First-principles data

1. VWB4 [Pmmm], uniaxially strained by -2% along [100]: HISS+SOC theoretical bandgap energy 0.00 eV
2. TiTe3 (titanium tritelluride) [P21/m]: r2SCAN+rVV10 mean density of states in a window of roughly ±0.2 eV centred on EF 0.317 states/eV per atom
3. Ir2Co3PtAl2 [Pmmm]: HISS theoretical bandgap energy 0.00 eV
4. rock-salt scandium nitride: hybrid DFT (HSE06) theoretical smallest valence-to-conduction band gap at the same k-point 1.995 eV [measured: smallest direct gap = 2.1 eV (rock-salt)]
5. CrFeCo4Al2 [R-3m]: DFT (r2SCAN) net magnetization 1.01 Bohr magnetons per atom
6. Zr3PtNiAgAl3 [P-62c]: PBEsol+DMFT theoretical bandgap energy 0.00 eV
7. V4Mo [R-3m]: optPBE-vdW mean density of states in a window of roughly ±0.2 eV centred on EF 1.446 states/eV per atom
8. Sc2Ti2O7 [Fd-3m]: DFT (r2SCAN) volume 10.8 A^3/atom
9. Y3O4At [P4/mmm]: DFT-PBEsol onset energy of strong light absorption (abs. coeff. 10/μm) 3.368 eV, reflectivity R(λ = 589 nm) 19.35 %, refractive index n (λ = 589 nm) 2.571, k at 589 nm 0.009, refractive index n (λ = 193 nm) 2.309, k at 193 nm 1.689
10. Zr2Pt2GaBi [I-42d], +2% biaxial strain parallel to (110): DFT-PBEsol volume 21.4 A^3/atom
11. Co2Ni3Pd3 [P2/m], uniaxial [010] strain of +2%, laterally clamped: SevenNet-l3i5 (machine-learned potential) energy relative to the unstrained structure 4.293 meV atom⁻¹, uniaxial stress (tension positive) 5.204 GPa
12. BaZnIn [P63/mmc]: PET-OMAD-S (machine-learned potential) formation energy per atom -0.31 eV per atom
13. GeGa2S4 [C2/m]: PET-MAD-S 1.6 (machine-learned potential) formation energy per atom -0.53 eV per atom
14. VCrCl4I2 [C2/m]: hybrid DFT (HSE06) (remark: not the ground state; doubtful: it includes the strain energy of another functional's geometry) formation energy per atom -1.29 eV per atom
15. Mo3S3Se2Te [P3m1]: GFN1-xTB (tight binding) (remark: doubtful: it relaxed to a cell whose proportions differ from the given one's by over 8%) directionally averaged hole effective mass (harmonic mean) 0.894 m_e, Voigt–Reuss–Hill shear modulus 32.62 GPa, isotropic Young's modulus in the Voigt–Reuss–Hill (VRH) scheme 81.54 GPa, stiffness matrix element C11 143.0 GPa, stiffness matrix element C12 21.80 GPa
16. InSiTe3 [P-31m], strained +4.5% in shear between [11-20] and [1-100]: HSE06+D3(BJ) theoretical smallest valence-to-conduction band gap at the same k-point 1.176 eV, median optical transition energy 4.006 eV